compound & space group & system & method & remark & result \\
\hline
Rh3SrO6 & P21/m & - & GGA-PBEsol & the magnetic order is undecided & total magnetic moment per atom 0.04 μB per atom \\
AlZn2Hf & P4/mmm & (221) surface & r2SCAN meta-GGA & - & surface energy γ 1.96 J/m^2 \\
LiInO2 & R-3m & - & r2SCAN meta-GGA & - & total magnetic moment per atom 0.00 μB per atom \\
MnLa2BaO5 & I4/mcm & (102) surface & r2SCAN meta-GGA & on (102), next to La and O & r2SCAN dissociative adsorption energy of H2 (adjacent fragments) 0.50 eV \\
ordered Sc2Te0.5S2.5 & C2/m & - & r2SCAN meta-GGA & - & total magnetic moment per atom 0.00 μB per atom \\
ordered Hg0.5Zn0.5O & R-3m & - & HSE06 hybrid DFT & - & calculated E_g 2.24 eV \\
PbAlRu3Ti3 & I4/mmm & spin polarisation off & r2SCAN meta-GGA & - & calculated E_g 0.00 eV \\
PdCu8O9 & C2/c & (110) surface, slab: large & the study of adsorption in HSE06+D4 (starting from r2SCAN's structures) & - & OH adsorption energy (HSE06+D4) 0.49 eV \\
AlSr3O4F & I4/mcm & - & r2SCAN meta-GGA & - & volume 14.1 Å3/atom \\
SnO2 (tin dioxide) & Pbca & - & HSEsol & - & total magnetic moment per atom 0.00 μB per atom \\
rutile HfO2 & P42/mnm & (110) surface & r2SCAN meta-GGA & - & adsorption energy of the undissociated H2 molecule with the r²SCAN meta-GGA -0.25 eV \\
SnPd2Ra & Pmmn & (001) surface & r2SCAN meta-GGA & - & surface energy γ 0.43 J/m^2 \\
CO2TeF6 & P-1 & (012) surface & r2SCAN+rVV10 & - & surface energy γ 0.11 J/m^2 \\
CaO & P63/mmc & - & r2SCAN, averaged at 300 K, over all directions & - & mean hole effective mass m_h* 1.16 m_e \\
W8MnCu6PbO32 & C2 & - & r2SCAN+U & the magnetic order is undecided & maximum local moment m_max 4.15 μB; magnetization 0.00 T; magnetic energy difference ΔE = E_other − E_FM (lowest-energy other order) -4.7 meV per magnetic atom \\
WTiN4H2 & Pm & - & r2SCAN+rVV10 & - & density ρ 6.06 g/cm³; energy above the lowest-energy combination of other phases 203 meV atom⁻¹; E_coh 5.33 eV/atom \\
Sc4SnSe3 & P4/nmm & (001) surface & r2SCAN+rVV10 & - & surface energy γ 0.64 J/m^2 \\
Hf3Te2 & I4/mmm & - & r2SCAN meta-GGA & - & volume 25.7 Å3/atom \\
Fe3CoLi4O8 & Pmma & - & r2SCAN+U & - & volume 9.1 Å3/atom \\
NiCr3Ru4B8O24 & P-1 & - & r2SCAN meta-GGA & - & bulk elastic modulus 214 GPa \\
ZnRh2MnSb & P3m1 & - & r2SCAN meta-GGA & - & density ρ 8.94 g/cm³; energy above the lowest-energy combination of other phases 39 meV atom⁻¹; E_coh 4.08 eV/atom; density of states at the Fermi energy 0.41 per eV per atom \\
Bi24Pd7RhBa & R3 & (11-20) surface & r2SCAN+rVV10 & - & surface energy γ 0.70 J/m^2 \\
CaY4N4 & P2/m & - & r2SCAN meta-GGA & the magnetic order is undecided & total magnetic moment per atom 0.06 μB per atom \\
Hf3Ge2N2 & P-3m1 & - & r2SCAN meta-GGA & - & shear modulus 92 GPa; Young's modulus 234 GPa \\